Within r²SCAN, Hf7ZrO4 [#8] is found to have an E_f of -1.89 eV per atom.
Pb4SnS3TeSe [#44] was studied in PBEsol, where its E_f equals -0.47 eV per atom.
MnZn3Te4 [#111] was studied in LDA (remark: doubtful: it includes the strain energy of another functional's geometry), where its E_f equals -0.27 eV per atom.
In2Bi2Se5 [P-3m1] was studied in LDA (remark: doubtful: it includes the strain energy of another functional's geometry), where its E_f equals -0.38 eV per atom.
Hf2Nb2N3 [#139] was studied in MACE-MPA-0 (machine-learned potential), where its E_f equals -1.34 eV per atom.
Ag2InGaS4 [#121] was studied in PBEsol, where its E_f equals -0.47 eV per atom.
V3Pd [#65] was studied in PBEsol, where its E_f equals -0.12 eV per atom.
Within r²SCAN, Zr3N4 [C2/m] is found to have an E_f of -1.80 eV per atom.
W4MoC5 [Amm2] was studied in PBEsol, where its E_f equals -0.24 eV per atom.
LaAl2Si2 [#164] was studied in PBEsol, where its E_f equals -0.43 eV per atom.
Within PET-MAD-S 1.6 (machine-learned potential), Mg3Zn3SeTe5 [#156] is found to have an E_f of -0.84 eV per atom.
Lu2AlInO6 [#14] was studied in PBEsol, where its E_f equals -2.95 eV per atom.
Within TM, BaSr2Cu3O6 [#12] (remark: doubtful: it includes the strain energy of another functional's geometry) is found to have an E_f of -1.76 eV per atom.
Mg2SiSeS3 [#1] was studied in PBEsol, where its E_f equals -1.02 eV per atom.
InGaAlN3 [#156] was studied in LDA (remark: doubtful: it includes the strain energy of another functional's geometry), where its E_f equals -0.77 eV per atom.
TiMoNiAu [#99] was studied in LAK, where its E_f equals -0.07 eV per atom.
Within r²SCAN, CaBaSe2 [#166] is found to have an E_f of -2.31 eV per atom.
Within PBEsol+D3(BJ), NaAgF2 [#194] (remark: doubtful: it includes the strain energy of another functional's geometry) is found to have an E_f of -1.79 eV per atom.
WC-type ZrSe [#187] was studied in PET-MAD-S 1.6 (machine-learned potential), where its E_f equals -1.57 eV per atom.
Ba3PtAu2P3 [#155] was studied in r²SCAN+rVV10 (remark: doubtful: it includes the strain energy of another functional's geometry), where its E_f equals -1.10 eV per atom.
Within r²SCAN, MgVRu2 [#123] is found to have an E_f of -0.28 eV per atom.
Within HSE06, CoPdSn2 [#164] is found to have an E_f of -0.17 eV per atom.
Within PBEsol, BaCa3Si8 [#155] is found to have an E_f of -0.38 eV per atom.
Within HSE06, TiNi4Ga [#65] is found to have an E_f of -0.20 eV per atom.